Computed values

CaMgSi [P-6m2], (11-20) surface, 6.9 Å film | PBEsol | surface energy σ: 1.00 J/m2
beta-Si3N4 [P63/m], neutral N vacancy (site 2 of 2), 28-atom cell, Si-rich | RPBE (remark: doubtful: it includes the strain energy of another functional's geometry) | E_form: 3.29 eV
CoNiSi4 [Pmmn] | PBE | DOS near EF (about ±0.4 eV): 0.193 states/eV per atom
molybdenum mononitride (MoN) [P6_3/mmc] | r2SCAN | a-axis lattice constant: 2.849 Å | unit-cell edge length c: 11.41 Å
Mg2SeTe [Pmn21], neutral Se-on-Te antisite, 32-atom cell, from the pure elements | PET-MAD-S 1.6 (machine-learned potential) | E_form: -0.79 eV
Co3Ge2 [P-6m2] | MACE-MPA-0 (machine-learned potential) | mean atomic volume: 13.0 Å^3/atom
C [Fd-3m], neutral C interstitial, 54-atom cell | PBE (remark: doubtful) | M_tot per cell: 0.000 μ_B
ordered RuGe0.5Si0.5 [P2_1], (100) surface, 14.3 Å slab | PBEsol | E_vac − EF: 4.66 eV